First-principles data

crystal, symmetry, case, method, remark, result
orthorhombic ordered W0.75Mo0.25C, "Amm2, no. 38", -, r2SCAN+SOC, -, mean density of states in a window of roughly ±0.2 eV centred on E_F 0.152 states/eV per atom
cubic ordered Hf0.75Zr0.25O2, "P-43m, no. 215", -, LDA, -, formation energy per atom -3.87 eV/atom
orthorhombic ordered Mg0.2Cd0.4Hg0.4S, "Imm2, no. 44", -, HSE06, -, theoretical lowest direct band-gap energy E_dir 1.549 eV
trigonal Sc2InN3, "P-3m1, no. 164", -1.2% biaxial strain in the (0001) plane, TM, -, theoretical band gap E_g 0.99 eV
hexagonal KRbS, "P6_3/mmc, no. 194", -, LDA, -, formation energy per atom -1.07 eV/atom
tetragonal Cs2SnCl2I2, "I4/mmm, no. 139", -, LDA, -, bulk modulus B 20 GPa
tetragonal NaK2AgO2, "I4/mmm, no. 139", -, PET-OMat-S (machine-learned potential), -, elastic stiffness coefficient c44 5.34 GPa; isotropic Poisson ratio (VRH) 0.320; aggregate compressional wave velocity V_P 3.893 km s⁻¹; shear sound speed (polycrystalline) 2.004 km s⁻¹; Debye temperature Θ_D from the average sound velocity 237.8 K
orthorhombic HgGe2Sn2Te5, "Imm2, no. 44", -, r2SCAN+SOC, doubtful: it includes the strain energy of another functional's geometry, formation energy per atom -0.10 eV/atom